Crystal & Symmetry & Case & Theory & Remark & Result \\
\hline
V3Al2C & P4132 & nitrogen atom occupying a carbon lattice site (N_C), 1 in 4 & HISS & - & density of states within about 0.4 eV of the Fermi energy 0.326 states/eV per atom \\
SrS3 & Aea2 & (010) slab, 12.1 Å film & v2-sregTM & - & conduction band minimum below the vacuum level 3.6 eV \\
LaPdNi3B & P6/mmm & - & WC & - & density of states within about 0.4 eV of the Fermi energy 0.462 states/eV per atom \\
ordered LaCsSe0.25S0.75Te & R3m & - & PET-OMAD-S (machine-learned potential) & - & heat of formation -1.6 eV/atom \\
KGaCr2O8 & C2/m & neutral potassium interstitial (K_i), 36-atom cell & DFT (r2SCAN) & - & net spin magnetic moment per cell 1 μ_B \\
ordered Hf0.6Zr0.4C & I4/mmm & (110) slab, 4.6 Å film & DFT (r2SCAN) & - & surface energy per unit area 1.9 J/m2 \\
Mg4Al7Ge & C2 & far pair & DFT (PBEsol) & - & density of states within about 0.4 eV of the Fermi energy 0.429 states/eV per atom \\
BaSrMg2Ag2 & Fmm2 & - & r²SCAN+rVV10 & doubtful: it includes the strain energy of another functional's geometry & mixing enthalpy with respect to I4/mmm BaMgAg and I4/mmm SrMgAg 0.749 meV per atom \\
CuAlSeTe & Cc & P substituting for Te, 1 in 10 & hybrid DFT (HSE06) & doubtful: the k-mesh, or the interpolation on it, may be too coarse & theoretical max. energy gap near E_F 2.142 eV \\
YAu2Ga2 & I4/mmm & zinc atom occupying a gallium lattice site (ZnGa), 1 in 10 & WC & doubtful: it includes the strain energy of another functional's geometry & substitutional energy 0.2 eV \\
NaCaP & F-43m & (110) slab, 9.5 Å film & DFT (PBEsol) & - & theoretical smallest valence-to-conduction band gap at the same k-point 1.531 eV \\
La2MnAuN & P4/mmm & cobalt atom occupying a manganese lattice site (CoMn), 16.7% Co & PBEsol+DMFT & - & largest long-lived d-shell local moment in the paramagnetic state 3.550 μ_B; largest unscreened (instantaneous) d-shell local moment 3.721 μ_B \\
BaCuCrTe3 & P21/m & - & hybrid DFT (HSE06) & - & net spin moment 0.5 μ_B/atom \\
YNi4GaAl2 & R-3m & (11-20) slab, 6.0 Å film & DFT (r2SCAN) & - & work function 4.5 eV \\
Co2TlSe2 & I4/mmm & (101) surface, 10.9 Å film & BEEF-vdW & - & work function 4.7 eV \\
SrRh6As4 & P-6m2 & - & r²SCAN+SOC & - & density of states within about 0.4 eV of the Fermi energy 0.460 states/eV per atom \\